RPA@r²SCAN run on 2H-TaS2 (space group P63/mmc) finished: total energy with respect to the P42/mnm structure = -179.0 meV per atom
B1WC run on CO2 (space group Pbcn) (remark: doubtful: it includes the strain energy of another functional's geometry) finished: total energy with respect to the P42/mnm structure = 1.42 meV per atom
SG4 run on CSe2 (space group P-3m1) (remark: doubtful: it includes the strain energy of another functional's geometry) finished: total energy with respect to the P42/mnm structure = 465.8 meV per atom
r2SCAN meta-GGA run on KrF2 (space group Fm-3m) (remark: doubtful: it includes the strain energy of another functional's geometry) finished: total energy with respect to the P42/mnm structure = 831.1 meV per atom